{"compound": "Sn4SiGe3", "space_group": "Cm", "system": "-0.5% uniaxial strain along [001]", "method": "DFT (PBEsol)", "calculated energy gap [eV]": 0.0}
{"compound": "Cd2HgMgTe4", "space_group": "I-42m", "method": "PET-OMAD-S (machine-learned potential)", "ΔHf [eV atom⁻¹]": -0.4}
{"compound": "AlRh2Zn", "space_group": "Fm-3m", "system": "+1% uniaxial strain parallel to [001]", "method": "HISS", "lowest Γ-point phonon frequency excluding acoustic modes (imaginary reported as negative) [cm-1]": 212.6}
{"compound": "Cd7MgS8", "space_group": "P3m1", "method": "PET-OMat-S (machine-learned potential)", "remark": "without LO-TO splitting", "maximum zone-center phonon frequency (no LO-TO splitting) [cm-1]": 317}
{"compound": "GaCl2Br", "space_group": "C2/m", "method": "r2SCAN+D3(BJ)", "longest Br–X distance (X = first-shell neighbor) [Å]": 2.265}
{"compound": "As3In4N", "space_group": "Pmm2", "system": "lattice parameters set to In4NP3 values", "method": "r2SCAN meta-GGA", "calculated energy gap [eV]": 0.0}
{"compound": "P4SSe", "space_group": "P-1", "method": "vdW-DF3-opt2", "volume per atom [Å^3/atom]": 20}
{"compound": "Li2Mg2P4Sr3", "space_group": "P-3m1", "method": "HSE06 hybrid DFT", "calculated energy gap [eV]": 1.9}
{"compound": "CdMgS2Te2Zn2", "space_group": "P2", "method": "DFT-LDA", "hole effective mass (harmonic mean over directions) [m_0]": 0.257, "energy relative to the composition-weighted average of MgCdZn2S4 and MgCdZn2Te4 in their P-42m forms [meV/atom]": 51.46}
{"compound": "AlNbO4", "space_group": "I-4m2", "method": "DFT (PBEsol)", "remark": "doubtful: it relaxed to a cell whose proportions differ from the given one's by over 8%", "volume per atom [Å^3/atom]": 11}
{"compound": "SrYIn4", "space_group": "I-4m2", "method": "r2SCAN meta-GGA", "calculated energy gap [eV]": 0.0}
{"compound": "Cd3MgSeTe3", "space_group": "Pmm2", "method": "SCAN", "hole effective mass (harmonic mean over directions) [m_0]": 0.262}
{"compound": "Hg5Se4Te", "space_group": "R3m", "system": "+1.2% uniaxial strain parallel to [0001]", "method": "r2SCAN+D3(BJ)-ATM", "strain energy per atom [meV/atom]": 0.743, "uniaxial tensile stress (negative in compression) [GPa]": 0.663}
{"compound": "Ba8Ge3O16Si", "space_group": "Pm", "method": "DFT (PBEsol)", "CBM effective mass [m_0]": 0.42}
{"compound": "Ba3NP", "space_group": "P63/mmc", "method": "HISS", "lowest Γ-point phonon frequency excluding acoustic modes (imaginary reported as negative) [cm-1]": -34.45}
{"compound": "CrB-type ScSi", "space_group": "Cmcm", "method": "DFT (PBEsol)", "N(E) within ~0.4 eV of EF [states/eV per atom]": 0.528}